{"formula": "OH-terminated amorphous SiO2 (4.1 OH nm⁻²)", "case": "trihydrido(trimethylamine)aluminium adsorbed on a full inhibitor layer of (dimethylamino)trimethylsilane (bound by SiMe3(NMe2) + H* → SiC3H9* + C2H7N; 2.8 per nm²), 1.45 nm² of surface per supercell", "xc": "transition-state theory on ωB97M-V//r2SCAN+rVV10", "remark": "not checked against measurements; one patch of a glass that a learned potential made; the slab has a lower form; with estimated vibrations", "log10 k_des (k_des in s⁻¹) for desorption of the intact molecule at 150 °C": 11.6, "log10 k_des (k_des in s⁻¹) for desorption of the intact molecule at 250 °C": 12.6}
{"formula": "bare Cu(111) surface", "case": "reaction Ru(tmm)(CO)3 → Ru(tmm)(CO)2* + CO* (Ru(tmm)(CO)3 = tricarbonyl(trimethylenemethane)ruthenium) at a full inhibitor layer of 1-hexene (bound by BuCHCH2 → C6H11* + ½ H2; 2.7 per nm²), 1.48 nm² of surface per supercell", "xc": "rev-vdW-DF2//r2SCAN+rVV10", "remark": "not checked against measurements; the inhibitors move aside, over an unknown barrier", "reaction energy to the adsorbed products, relative to the separated reactants [eV]": -0.03}
{"formula": "bare Ru(0001) surface", "case": "reaction Hf(NMe2)4 → Hf(NMe2)3* + NMe2* (Hf(NMe2)4 = tetrakis(dimethylamido)hafnium) at a full inhibitor layer of diethyl disulfide (bound by Et2S2 → 2 C2H5S*; 2.5 per nm²), in-plane cell area 1.57 nm², pressure of the gas 10 Pa", "xc": "transition-state theory on optB88-vdW//r2SCAN+rVV10", "remark": "not checked against measurements; the inhibitors move aside, over an unknown barrier; with estimated vibrations", "decadic logarithm of the rate coefficient in s⁻¹ for reaction out of the adsorbed state at 250 °C": -13.9}
{"formula": "OH-terminated amorphous HfO2 (6.7 OH nm⁻²)", "case": "reaction O-H* + Si2H6 → O-SiH3* + SiH4, 1.19 nm² of surface per supercell", "xc": "optB88-vdW//r2SCAN+rVV10", "remark": "r2SCAN+rVV10 missed its lab check on barriers; one patch of a glass that a learned potential made", "activation energy from the adsorbed state [eV]": 1.06, "transition-state energy relative to the separated reactants [eV]": 0.38}